[TASK] missing O atom with N added, near the boundary of amorphous HfO2 on amorphous In2O3, distance from interface 1 into the amorphous HfO2: 1.0 Å (remark: one site in one model; includes a wider rearrangement of the stack; the same calculation in HSE06 missed its lab check): Et − Ev (+4/+2), a-In2O3 = 1.30 eV, Et − Ev (+2/-1), a-In2O3 = 0.91 eV